DFT results

NdTe3 [Cmcm], sheet, 1 layer by r²SCAN+D3(BJ) → magnetic moment 0.75 μB per atom
F$_{6}$KMnRb(110) slab [F$\bar{4}$3m], slab thickness = 5.9 Å by r²SCAN+rVV10 → magnetic moment 0.33 μB per atom
FeF2 [C2/m], (110) surface, 9.2 Å film by r2SCAN meta-GGA (remark: not the ground state) → magnetic moment 1.33 μB per atom
UPdSn [P63/mmc], (10-10) surface, 4.3 Å film by DFT (PBEsol) → magnetic moment 1.00 μB per atom
CoPt3 [R-3m], (11-20) surface, 6.8 Å film by DFT (PBEsol) → magnetic moment 0.74 μB per atom
CoIr(11$\bar{2}$0) slab [P$\bar{6}$m2], slab thickness = 4.0 Å by r2SCAN meta-GGA (remark: doubtful: the run may have ended in a false, metastable or unconverged electronic or spin state) → magnetic moment 1.25 μB per atom
MoWNi8 [P2/m] by DFT (PBEsol) → magnetic moment 0.32 μB per atom
As$_{2}$BaO$_{8}$V [C2/m] by DFT (PBEsol) → magnetic moment 0.08 μB per atom
Fe4Pt5 [I4/mmm], (110) surface, 22.7 Å film by DFT (PBEsol) → magnetic moment 1.46 μB per atom
O$_{8}$SrV$_{3}$(110) slab [C2/m], slab thickness = 4.7 Å by SOGGA → magnetic moment 0.08 μB per atom
Nb2Co7, (001) film, about 12 Å thick, with Ru for the outermost Co by WC → magnetic moment 0.26 μB per atom
Co6BSn2 [Fm-3m], (111) surface, 4.3 Å film by r2SCAN meta-GGA (remark: doubtful) → magnetic moment 1.06 μB per atom